Calculated properties

r2SCAN+rVV10 predicts that a (110) slab of La₃MgO (Pm3̄m) (half a layer of La termination above LaMgO) has a vacuum work function of 2.8 eV.

r2SCAN+rVV10 predicts that a self-trapped hole polaron in C₁₅H₁₂Br₂N₂O₃ (Cc) has an EST of 0.18 eV, a height of the level above the top of the valence band of 0.48 eV and a lattice distortion energy of 0.30 eV.

r2SCAN+rVV10 predicts that La2GeI2 (P-3m1) has an E_exfol of 12.4 meV Å⁻², an exfoliation energy of 43 meV atom⁻¹ and an exfoliation energy for a more favorable stacking order of 12.8 meV Å⁻².

r2SCAN with HSE06 band edges predicts that chlorine substituting for oxygen in Ca₄Al₆O₁₃ (tetracalcium trialuminate) (I4̄3m) (lattice site 2a (0 0 0), growth environment most favourable for its incorporation) has a ΔHf (EF = E_VBM + Eg/2) of -0.42 eV.